Q: What does r2SCAN give for PSc2Se [R-3m]?
A: The E_f is -1.85 eV per atom.

Task: estimate the r2SCAN+rVV10 result for C8H12NNaO10 [P-1].
Answer: E_f -0.75 eV per atom

Q: What does r2SCAN give for Au2InTi3 [P4/mmm]?
A: The E_f is -0.38 eV per atom.

Task: estimate the r2SCAN+rVV10 result for Pt2RhSe6 [C2/m].
Answer: E_f -0.46 eV per atom

Q: What does r2SCAN+rVV10 give for Cs4HfSe4 [I-42m]?
A: The E_f is -1.53 eV per atom.

Q: What does r2SCAN give for Rb2RhBr2F4 [I4/mmm]?
A: The E_f is -1.99 eV per atom.

Q: What does r2SCAN give for ScSiV [Pnma]?
A: The E_f is -0.67 eV per atom.

Q: What does r2SCAN give for AsNi2PdTe [P2_1/m]?
A: The E_f is -0.28 eV per atom.

Task: estimate the r2SCAN+rVV10 result for BeF4H8N2 [Pnma].
Answer: E_f -1.50 eV per atom

Q: What does r2SCAN give for C2In2NbTa3 [P3m1]?
A: The E_f is -0.48 eV per atom.

Q: What does r2SCAN give for C3Ga3Nb4Ta2 [C2/c]?
A: The E_f is -0.60 eV per atom.

Task: estimate the r2SCAN+rVV10 result for GaInTe4Zn [I-4].
Answer: E_f -0.46 eV per atom